{"compound": "TaTiW2", "space_group": "Fm-3m", "method": "PBEsol+DMFT", "max. long-lived d moment (PM state) [μ_B]": 0.130, "max. d-shell μ_inst [μ_B]": 1.585, "quasiparticle mass enhancement 1/Z": 1.043}
{"compound": "As1 Gd1 Ni1", "space_group": "P63/mmc", "method": "PBEsol+U", "mean atomic volume [Å^3/atom]": 18.2}